DFT results

According to DFT-PBEsol, In7PAs5Sb (space group R3m, no. 160) has a formation enthalpy of -0.16 eV/atom. According to TM, HfRuPdGa (space group I-4m2) has a cell volume per atom of 15.4 A^3/atom. According to DFT (LDA), Ba3HfTi2O9 (space group P-3m1, no. 164) (remark: doubtful: it includes the strain energy of another functional's geometry) has a formation enthalpy of -3.64 eV/atom. At the DFT-r2SCAN level, MgCuPdAu (space group Pmmm) (on the lattice of MgPtPdAu) shows an average nearest-neighbor distance of 2.801 angstrom and an avg. NN distance at the Cu site (12 neighbors) of 2.816 angstrom. At the r2SCAN+D3(BJ)-ATM level, BaCdOPo (space group P6_3mc, no. 186) ((10-10)-plane biaxial strain: +2.25%) shows a theoretical direct band gap of 0.996 eV. According to DFT-HSE06, CaAu2GeS4 (space group I222, no. 23) (with the lattice vectors of CaAg2GeS4) has a theoretical band gap E_g of 0.78 eV. At the DFT-PBEsol level, LiAuMoO4 (space group I-4) (remark: doubtful: two programs disagree under PBEsol) shows a directional harmonic mean hole mass ⟨1/m_h*⟩⁻¹ of 8.724 m₀. At the DFT-PBEsol level, Fe4CoGa (space group P4/mmm, no. 123) shows a theoretical band gap E_g of 0.00 eV. At the RPA@r2SCAN level, RhNiMgIn (space group Pmmm, no. 47) (remark: doubtful: the cell and its end members may not have kept one structure) shows a mixing enthalpy with respect to P4/mmm RhNiMg2 and P4/mmm RhNiIn2 of -64.52 meV atom⁻¹. At the DFT-PBEsol level, Ba2La4SO7 (space group R3m) (+3% biaxial strain in the (0001) plane) (remark: without LO-TO splitting) shows an ω_max(Γ) of 436 cm⁻¹. According to DFT-HSE06, RbFeTe2 (space group C2/c) has a cell volume per atom of 37.8 A^3/atom. According to DFT-r2SCAN, Fe6Al3VSi2 (space group Cmmm) (-0.8% uniaxial strain along [001]) has a unit-cell parameter a of 3.952 angstrom, a b of 11.85 angstrom, a c of 5.593 angstrom, a mass density of 6.633 g/cm3, an average nearest-neighbor distance of 2.389 angstrom and a min. Al–1NN distance of 2.440 angstrom. At the optPBE-vdW level, Sc2RuSn (space group P4/mmm) shows a formation enthalpy of -0.63 eV/atom. According to DFT (LDA), Ta2GeC (space group P63/mmc) has a DOS within ~0.2 eV of E_F of 0.300 states/eV per atom. According to DFT-PBEsol, K2YSbTe4 (space group P2/m) has a conduction-band effective mass of 0.20 m₀. According to DFT-r2SCAN, WSe3 (space group Pm-3m) (remark: without LO-TO splitting) has an ω_max(Γ) of 223 cm⁻¹.